Simulation summary

Q: What does DFT-HSE06 give for interstitial Cd in diamond cubic Si (Fd-3m) (charge +1, spin 1/2, about Td symmetry, nucleus: Cd with 10 Si at 2.53 to 2.80 Å, part of the defect and with the most spin) (remark: this charge is never the stable one; probably depends on the cell's size; the isotropic part lacks core polarization)?
A: The principal ¹¹¹Cd hyperfine value (smallest in size) is -3663 MHz, the principal ¹¹¹Cd hyperfine value (middle in size) is -3663 MHz and the principal ¹¹¹Cd hyperfine value (largest in size) is -3663 MHz.